Q: What does DFT (PBE) give for the lithium silver iridium oxide LiAg₃Ir₂O₆ (C2/m, #12)?
A: The calculated energy band gap is 0.00 eV.

Q: What does DFT (PBE) give for a sheet of TiSSe (on the lattice of SnSSe)?
A: The calculated energy band gap is 0.38 eV.

Q: What does HSE06@PBE give for ordered SnS₀.₅Se₁.₅ (C2/m, #12)?
A: The calculated energy band gap is 1.14 eV.

Task: estimate the vdW-DF-cx result for InGaPSb (Pmm2) (-2.4% biaxial strain in the (100) plane).
Answer: calculated energy band gap 0.00 eV

Task: estimate the GW (G0W0 from PBEsol) result for ordered Ge₀.₅Si₀.₅C (P3m1, #156).
Answer: calculated energy band gap 2.45 eV

Q: What does HSEsol give for ScAlB₂N₄ (P3m1, #156)?
A: The calculated energy band gap is 3.05 eV.

Task: estimate the HSE06@PBE result for Cs₆O₂ICl (P6̄m2, #187).
Answer: calculated energy band gap 3.20 eV

Task: estimate the hybrid DFT (HSE06) result for HgF (I4/mmm).
Answer: calculated energy band gap 1.89 eV